C54 TiGe2, (100) plane strained biaxially by +1% by HSE06 => density of states within about 0.2 eV of the Fermi energy 0.284 states/eV per atom, elastic strain energy 3.157 meV/atom, average in-plane stress (tensile positive) 3.002 GPa
HfMoS3Te [No. 156], (0001) plane strained biaxially by +0.8% by HSEsol => density of states within about 0.2 eV of the Fermi energy 0.234 states/eV per atom
LaTi2Ni [No. 123], using the LaSc2Ni cell parameters by HISS+SOC => density of states within about 0.2 eV of the Fermi energy 1.085 states/eV per atom, average vF 2.689 10⁵ m/s
In8SnPb [No. 12], under biaxial strain of -2.4% in the (010) plane, other dimensions fixed by r2SCAN+SOC => density of states within about 0.2 eV of the Fermi energy 0.410 states/eV per atom
ordered MoSi0.75Ge0.25 [No. 12] by r2SCAN => density of states within about 0.2 eV of the Fermi energy 0.683 states/eV per atom
Nb2PdSi2 [Immm] by PBEsol => density of states within about 0.2 eV of the Fermi energy 0.337 states/eV per atom, polycrystalline shear modulus in the Voigt-Reuss-Hill approximation 113.0 GPa, modulus of elasticity (Hill average) 287.1 GPa, νH 0.271, polycrystalline longitudinal sound velocity 6.825 km/s, polycrystalline shear wave velocity 3.827 km/s
YZrCu [No. 129] by r2SCAN+D3(BJ) => density of states within about 0.2 eV of the Fermi energy 0.687 states/eV per atom
Pt3Li2 [P-3m1], on the lattice of Pt3Ag2 by r2SCAN => density of states within about 0.2 eV of the Fermi energy 0.316 states/eV per atom, direction-averaged Drude plasma frequency 7.166 eV, ωp (basal plane) 8.757 eV, c-axis Drude plasma frequency 0.832 eV, ⟨ρλ⟩ (orientational average) 9.641 10⁻¹⁶ Ω m², in-plane ρλ product 6.474 10⁻¹⁶ Ω m²
TiS [No. 187] by AM05 => density of states within about 0.2 eV of the Fermi energy 0.197 states/eV per atom, average vF 2.176 10⁵ m/s
SrScPd2Al [No. 119] by LDA => density of states within about 0.2 eV of the Fermi energy 0.681 states/eV per atom
Ru2Si [No. 189], using the Co2Si cell parameters by rMS-RPBEl => density of states within about 0.2 eV of the Fermi energy 0.510 states/eV per atom
Nb4GaSi [No. 97] by optB86b-vdW => density of states within about 0.2 eV of the Fermi energy 0.682 states/eV per atom
Mg2ScSn [No. 123], under biaxial strain of +2.4% in the (001) plane, other dimensions fixed by r2SCAN => density of states within about 0.2 eV of the Fermi energy 0.368 states/eV per atom, average vF 6.612 10⁵ m/s, elastic strain energy 11.88 meV/atom, average in-plane stress (tensile positive) 3.455 GPa
Cu3AuSn2 [No. 164] by LDA => density of states within about 0.2 eV of the Fermi energy 0.336 states/eV per atom
hcp Ag [P63/mmc], +4.5% shear strain between [0001] and [11-20] by r2SCAN+SOC => density of states within about 0.2 eV of the Fermi energy 0.267 states/eV per atom, average vF 14.01 10⁵ m/s, elastic strain energy 2.444 meV/atom, shearing stress 1.117 GPa
Hf3TiCN3 [No. 123] by HSE06 => density of states within about 0.2 eV of the Fermi energy 0.258 states/eV per atom